Simulation summary

Formula; System; Method; Bond angle between the newly attached and departing groups [deg]
intermediate for In-N bond breaking in aqueous HCl etching of InN (cluster model In(OH)F(H2O)-NHIn(OH)2(H2O)); "3 further explicit waters, etchant at 1 mol/L, its parts already together, a path on which the metal first binds the new group; at this point: with the bond whole and a new group other than water on the metal"; B3LYP-D4/C-PCM; 99
the third intermediate in the aqueous cleavage of the Si-O bond of Si(OH)3-OGa(OH)2(H2O) (a cluster model of a silicate of Ga) by HF with H3O⁺; "3 further explicit waters, etchant at 1 mol/L, its parts already together, associative path; at this point: adduct"; B3LYP-D4/C-PCM; 90